a-InGaZnO4 obtained at a quenching rate of 270 K ps⁻¹, In atom (bonded to 6 O; 3.90 Å from the defect) at an O vacancy holding one H (charge -1; as H on metal; the missing O was bonded to 1 In, 1 Ga and 2 Zn; nearest metals Ga at 1.7 Å, Zn at 1.9 Å, In at 2.1 Å, Zn at 2.2 Å and Zn at 3.4 Å) by DFT-r2SCAN (remark: not checked against measurements; a learned potential made the glass; metals trap two of the electrons, and in HSE06 such forms are almost never as stable as charge +1; without the cell's charged background, about 0.2 eV higher per unit of positive charge; with the core hole its sign may differ) → initial-state In 1s binding-energy shift (relative to its element's mean in the defect-free film) 0.13 eV, initial-state In 1s binding-energy shift (relative to the same atom without the defect) 0.00 eV
amorphous oxide with a metal composition of In:Ga:Zn = 10:1:1, In atom (bonded to 6 O; 2.70 Å from the defect) at an O vacancy holding two H (charge +2; as one H on metal and a hydroxyl; the missing O was bonded to 2 Ga and 1 Zn; nearest metals Ga at 1.8 Å, Zn at 1.9 Å, Ga at 2.8 Å, Ga at 3.2 Å and In at 3.5 Å) by DFT-r2SCAN (remark: not checked against measurements; a learned potential made the glass; without the cell's charged background, about 0.2 eV higher per unit of positive charge; with the core hole its sign may differ) → initial-state In 1s binding-energy shift (relative to its element's mean in the defect-free film) -0.05 eV, initial-state In 1s binding-energy shift (relative to the same atom without the defect) 0.20 eV
amorphous oxide with a metal composition of In:Ga:Zn = 3:1:1, In atom (neighbours O at 2.09, 2.12, 2.14 and 2.21 Å; H at 1.75 Å; nearest metal Ga at 3.11 Å; 1.75 Å from the defect) at an O vacancy with one H 2.2 Å away (charge -1; as H on metal; the missing O was bonded to 4 In; the metals nearest to the vacant site are In at 1.8 Å, In at 2.0 Å, In at 2.4 Å, In at 2.6 Å and In at 3.7 Å) by DFT-r2SCAN (remark: not checked against measurements; a learned potential made the glass; it may ionize in a larger cell; metals trap two of the electrons, and in HSE06 such forms are almost never as stable as charge +1; without the cell's charged background, about 0.2 eV higher per unit of positive charge; with the core hole its sign may differ) → initial-state In 1s binding-energy shift (relative to its element's mean in the defect-free film) 0.06 eV, initial-state In 1s binding-energy shift (relative to the same atom without the defect) -0.27 eV
amorphous oxide with a metal composition of In:Ga:Zn = 5:1:6, In atom (bonded to 4 O; to 5 O without the defect; 2.48 Å from the defect) at an O vacancy (charge +2; the missing O was bonded to 3 In and 1 Ga; nearest metals In at 2.4 Å, In at 2.5 Å, Ga at 2.6 Å, In at 2.8 Å and Zn at 3.4 Å) by DFT-r2SCAN (remark: not checked against measurements; a learned potential made the glass; without the cell's charged background, about 0.2 eV higher per unit of positive charge; with the core hole its sign may differ) → initial-state In 1s binding-energy shift (relative to its element's mean in the defect-free film) 0.08 eV, initial-state In 1s binding-energy shift (relative to the same atom without the defect) 0.44 eV
amorphous oxide with a metal composition of In:Ga:Zn = 5:1:3, In atom (bonded to 5 O; to 4 O without the defect; 3.30 Å from the defect) at an O vacancy (charge +2; the missing O was bonded to 2 In and 2 Zn; nearest metals Zn at 2.4 Å, In at 2.6 Å, Zn at 2.6 Å, In at 2.7 Å and In at 3.3 Å) by DFT-r2SCAN (remark: not checked against measurements; a learned potential made the glass; includes a lasting rearrangement of the glass; without the cell's charged background, about 0.2 eV higher per unit of positive charge; with the core hole its sign may differ) → initial-state In 1s binding-energy shift (relative to its element's mean in the defect-free film) -0.29 eV, initial-state In 1s binding-energy shift (relative to the same atom without the defect) -0.38 eV
amorphous In-Zn oxide (In:Zn = 1:3), In atom (bonded to 4 O; 2.50 Å from the defect) at interstitial H (charge -1; as H on metal; nearest metals Zn at 1.7 Å, In at 1.9 Å, Zn at 2.2 Å, In at 2.5 Å and Zn at 2.9 Å) by DFT-r2SCAN (remark: not checked against measurements; a learned potential made the glass; usually not the lowest form at this charge; without the cell's charged background, about 0.2 eV higher per unit of positive charge; with the core hole its sign may differ) → initial-state In 1s binding-energy shift (relative to its element's mean in the defect-free film) 0.00 eV, initial-state In 1s binding-energy shift (relative to the same atom without the defect) -0.02 eV
amorphous In-Zn-O with In:Zn = 2:1, In atom (bonded to 5 O; to 6 O without the defect; 2.47 Å from the defect) at interstitial H (charge -1; as a hydroxyl; nearest metals In at 2.4 Å, In at 2.5 Å, In at 2.6 Å, Zn at 2.6 Å and In at 2.9 Å) by DFT-r2SCAN (remark: not checked against measurements; a learned potential made the glass; the structure isn't a minimum in HSE06; it may ionize in a larger cell; metals trap two of the electrons, and in HSE06 such forms are almost never as stable as charge +1; includes a lasting rearrangement of the glass; without the cell's charged background, about 0.2 eV higher per unit of positive charge; with the core hole its sign may differ) → initial-state In 1s binding-energy shift (relative to its element's mean in the defect-free film) -0.05 eV, initial-state In 1s binding-energy shift (relative to the same atom without the defect) 0.16 eV
amorphous oxide with a metal composition of In:Ga:Zn = 3:1:2, In atom (bonded to 6 O; to 5 O without the defect; 3.88 Å from the defect) at an O vacancy (charge 0; the missing O was bonded to 4 In; nearest metals In at 2.0 Å, In at 2.1 Å, In at 2.2 Å, In at 2.6 Å and Ga at 3.5 Å) by DFT-r2SCAN (remark: not checked against measurements; a learned potential made the glass; includes a lasting rearrangement of the glass; with the core hole its sign may differ) → initial-state In 1s binding-energy shift (relative to its element's mean in the defect-free film) 0.17 eV, initial-state In 1s binding-energy shift (relative to the same atom without the defect) 0.18 eV
amorphous In-Ga oxide (In:Ga = 2:1), In atom (neighbours O at 2.06, 2.17, 2.18, 2.23, 2.25 and 2.30 Å; nearest metal In at 3.26 Å), defect-free, quenched sample 3 by DFT-r2SCAN (remark: not checked against measurements; a learned potential made the glass) → initial-state In 1s binding-energy shift (relative to its element's mean in the defect-free film) -0.20 eV
amorphous In-Ga-Zn oxide (In:Ga:Zn = 2:1:2), In atom (with a share of the trapped electrons; neighbours O at 2.08, 2.10 and 2.12 Å; nearest metal Zn at 2.56 Å; 5.11 Å from the defect) at interstitial H (charge -1; as a hydroxyl; nearest metals Zn at 2.6 Å, Zn at 2.7 Å, In at 2.7 Å, Ga at 3.0 Å and Zn at 3.2 Å) by DFT-r2SCAN (remark: not checked against measurements; a learned potential made the glass; it may ionize in a larger cell; metals trap two of the electrons, and in HSE06 such forms are almost never as stable as charge +1; includes a lasting rearrangement of the glass; without the cell's charged background, about 0.2 eV higher per unit of positive charge; with the core hole its sign may differ) → initial-state In 1s binding-energy shift (relative to its element's mean in the defect-free film) -0.13 eV, initial-state In 1s binding-energy shift (relative to the same atom without the defect) 0.42 eV
amorphous oxide with a metal composition of In:Ga:Zn = 1:3:2, In atom (bonded to 6 O; 2.87 Å from the defect) at interstitial H (charge -1; as a hydroxyl; nearest metals Ga at 2.5 Å, Zn at 2.5 Å, Zn at 2.6 Å, Ga at 2.7 Å and In at 2.9 Å) by DFT-r2SCAN (remark: not checked against measurements; a learned potential made the glass; metals trap two of the electrons, and in HSE06 such forms are almost never as stable as charge +1; includes a lasting rearrangement of the glass; without the cell's charged background, about 0.2 eV higher per unit of positive charge; with the core hole its sign may differ) → initial-state In 1s binding-energy shift (relative to its element's mean in the defect-free film) -0.04 eV, initial-state In 1s binding-energy shift (relative to the same atom without the defect) 0.19 eV
amorphous In-Ga-Zn oxide (In:Ga:Zn = 4:1:1), In atom (bonded to 5 O; 3.70 Å from the defect) at an O vacancy holding two H (charge 0; as two H on metals; the missing O was bonded to 3 In; nearest metals In at 2.1 Å, In at 2.2 Å, In at 2.2 Å, In at 3.0 Å and In at 3.4 Å) by DFT-r2SCAN (remark: not checked against measurements; a learned potential made the glass; with the core hole its sign may differ) → initial-state In 1s binding-energy shift (relative to its element's mean in the defect-free film) 0.23 eV, initial-state In 1s binding-energy shift (relative to the same atom without the defect) 0.04 eV
amorphous In-Ga-O with In:Ga = 1:1, In atom (bonded to 5 O; 3.00 Å from the defect) at an O vacancy holding two H (charge +2; as one H on metal and a hydroxyl; the missing O was bonded to 2 In and 1 Ga; nearest metals Ga at 1.8 Å, In at 2.3 Å, In at 2.9 Å, In at 3.7 Å and Ga at 3.7 Å) by DFT-r2SCAN (remark: not checked against measurements; a learned potential made the glass; without the cell's charged background, about 0.2 eV higher per unit of positive charge; with the core hole its sign may differ) → initial-state In 1s binding-energy shift (relative to its element's mean in the defect-free film) 0.17 eV, initial-state In 1s binding-energy shift (relative to the same atom without the defect) 0.20 eV
amorphous In-Zn-O with In:Zn = 5:1, In atom (bonded to 6 O; 3.86 Å from the defect) at an O vacancy holding one H (charge -1; as H on metal; the missing O was bonded to 3 In; nearest metals In at 1.8 Å, In at 2.1 Å, In at 2.4 Å, In at 3.4 Å and In at 3.6 Å) by DFT-r2SCAN (remark: not checked against measurements; a learned potential made the glass; it may ionize in a larger cell; metals trap two of the electrons, and in HSE06 such forms are almost never as stable as charge +1; without the cell's charged background, about 0.2 eV higher per unit of positive charge; with the core hole its sign may differ) → initial-state In 1s binding-energy shift (relative to its element's mean in the defect-free film) -0.09 eV, initial-state In 1s binding-energy shift (relative to the same atom without the defect) -0.10 eV
amorphous In-Zn-O with In:Zn = 1:2, In atom (neighbours O at 2.13, 2.15, 2.17, 2.19 and 2.46 Å; H at 1.84 Å; nearest metal In at 2.98 Å; 1.84 Å from the defect) at an O vacancy holding one H (charge +1; as H on metal; the missing O was bonded to 3 In and 2 Zn; nearest metals Zn at 1.9 Å, In at 2.1 Å, In at 2.5 Å, In at 2.7 Å and Zn at 2.7 Å) by DFT-r2SCAN (remark: not checked against measurements; a learned potential made the glass; without the cell's charged background, about 0.2 eV higher per unit of positive charge; with the core hole its sign may differ) → initial-state In 1s binding-energy shift (relative to its element's mean in the defect-free film) -0.07 eV, initial-state In 1s binding-energy shift (relative to the same atom without the defect) 0.30 eV
amorphous oxide with a metal composition of In:Ga:Zn = 1:1:2, In atom (bonded to 5 O; 3.17 Å from the defect) at an O vacancy with one H 2.1 Å away (charge -1; as H on metal; the missing O was bonded to 2 Ga and 1 Zn; the metals nearest to the vacant site are Ga at 1.4 Å, Ga at 1.4 Å, Zn at 2.1 Å, In at 3.1 Å and Zn at 3.1 Å) by DFT-r2SCAN (remark: not checked against measurements; a learned potential made the glass; metals trap two of the electrons, and in HSE06 such forms are almost never as stable as charge +1; without the cell's charged background, about 0.2 eV higher per unit of positive charge; with the core hole its sign may differ) → initial-state In 1s binding-energy shift (relative to its element's mean in the defect-free film) 0.12 eV, initial-state In 1s binding-energy shift (relative to the same atom without the defect) -0.03 eV
amorphous In-Zn-O with In:Zn = 1:1, In atom (bonded to 5 O; 3.65 Å from the defect) at an O vacancy (charge +2; the missing O was bonded to 2 In and 2 Zn; nearest metals In at 2.2 Å, Zn at 2.3 Å, Zn at 2.5 Å, In at 2.7 Å and Zn at 2.9 Å) by DFT-r2SCAN (remark: not checked against measurements; a learned potential made the glass; includes a lasting rearrangement of the glass; without the cell's charged background, about 0.2 eV higher per unit of positive charge; with the core hole its sign may differ) → initial-state In 1s binding-energy shift (relative to its element's mean in the defect-free film) 0.35 eV, initial-state In 1s binding-energy shift (relative to the same atom without the defect) 0.14 eV
amorphous oxide with a metal composition of In:Ga:Zn = 3:2:1, In atom (bonded to 5 O; 3.67 Å from the defect) at an O vacancy (charge 0; the missing O was bonded to 3 In and 1 Zn; nearest metals In at 1.9 Å, Zn at 1.9 Å, In at 2.1 Å, In at 3.2 Å and Zn at 3.5 Å) by DFT-r2SCAN (remark: not checked against measurements; a learned potential made the glass; it may ionize in a larger cell; with the core hole its sign may differ) → initial-state In 1s binding-energy shift (relative to its element's mean in the defect-free film) 0.20 eV, initial-state In 1s binding-energy shift (relative to the same atom without the defect) 0.02 eV
amorphous oxide with a metal composition of In:Ga:Zn = 2:3:1, In atom (bonded to 5 O; to 6 O without the defect; 2.48 Å from the defect) at an O vacancy (charge 0; the missing O was bonded to 2 In and 2 Ga; nearest metals Ga at 1.6 Å, In at 1.8 Å, In at 2.5 Å, Ga at 2.8 Å and Zn at 2.9 Å) by DFT-r2SCAN (remark: not checked against measurements; a learned potential made the glass; with the core hole its sign may differ) → initial-state In 1s binding-energy shift (relative to its element's mean in the defect-free film) 0.82 eV, initial-state In 1s binding-energy shift (relative to the same atom without the defect) 0.84 eV
amorphous In-Ga-O with In:Ga = 3:1, In atom (bonded to 6 O; 3.51 Å from the defect) at an O vacancy (charge +2; the missing O was bonded to 3 In and 1 Ga; nearest metals In at 2.1 Å, Ga at 2.4 Å, In at 2.5 Å, In at 2.7 Å and Ga at 3.3 Å) by DFT-r2SCAN (remark: not checked against measurements; a learned potential made the glass; without the cell's charged background, about 0.2 eV higher per unit of positive charge; with the core hole its sign may differ) → initial-state In 1s binding-energy shift (relative to its element's mean in the defect-free film) 0.18 eV, initial-state In 1s binding-energy shift (relative to the same atom without the defect) 0.26 eV
amorphous oxide with a metal composition of In:Ga:Zn = 2:1:3, In atom (bonded to 5 O; to 6 O without the defect; 2.32 Å from the defect) at an O vacancy (charge +2; the missing O was bonded to 2 In and 2 Zn; nearest metals Zn at 2.1 Å, In at 2.3 Å, In at 2.3 Å, Zn at 2.4 Å and Zn at 3.5 Å) by DFT-r2SCAN (remark: not checked against measurements; a learned potential made the glass; without the cell's charged background, about 0.2 eV higher per unit of positive charge; with the core hole its sign may differ) → initial-state In 1s binding-energy shift (relative to its element's mean in the defect-free film) 0.01 eV, initial-state In 1s binding-energy shift (relative to the same atom without the defect) 0.40 eV
amorphous oxide with a metal composition of In:Ga:Zn = 1:2:1, In atom (with a share of the trapped electrons; neighbours O at 2.12 and 2.40 Å; nearest metal Zn at 3.06 Å; 2.96 Å from the defect) at interstitial H (charge -1; as a hydroxyl; nearest metals Ga at 2.4 Å, Zn at 2.6 Å, In at 3.0 Å, Ga at 3.1 Å and Ga at 3.5 Å) by DFT-r2SCAN (remark: not checked against measurements; a learned potential made the glass; it may ionize in a larger cell; metals trap two of the electrons, and in HSE06 such forms are almost never as stable as charge +1; without the cell's charged background, about 0.2 eV higher per unit of positive charge; with the core hole its sign may differ) → initial-state In 1s binding-energy shift (relative to its element's mean in the defect-free film) -0.04 eV, initial-state In 1s binding-energy shift (relative to the same atom without the defect) -0.48 eV
amorphous In2O3, In atom (bonded to 6 O; to 5 O without the defect; 2.52 Å from the defect) at interstitial H (charge -1; as a hydroxyl; nearest metals In at 2.5 Å, In at 2.7 Å, In at 2.9 Å, In at 2.9 Å and In at 3.1 Å) by DFT-r2SCAN (remark: not checked against measurements; a learned potential made the glass; the structure isn't a minimum in HSE06; it may ionize in a larger cell; metals trap two of the electrons, and in HSE06 such forms are almost never as stable as charge +1; without the cell's charged background, about 0.2 eV higher per unit of positive charge; with the core hole its sign may differ) → initial-state In 1s binding-energy shift (relative to its element's mean in the defect-free film) -0.48 eV, initial-state In 1s binding-energy shift (relative to the same atom without the defect) -0.36 eV
amorphous In-Ga-O with In:Ga = 1:2, In atom (bonded to 5 O; to 6 O without the defect; 3.34 Å from the defect) at interstitial H (charge -1; as H on metal; nearest metals Ga at 1.8 Å, In at 2.1 Å, In at 2.4 Å, In at 3.3 Å and Ga at 3.5 Å) by DFT-r2SCAN (remark: not checked against measurements; a learned potential made the glass; usually not the lowest form at this charge; includes a lasting rearrangement of the glass; without the cell's charged background, about 0.2 eV higher per unit of positive charge; with the core hole its sign may differ) → initial-state In 1s binding-energy shift (relative to its element's mean in the defect-free film) 0.09 eV, initial-state In 1s binding-energy shift (relative to the same atom without the defect) 0.27 eV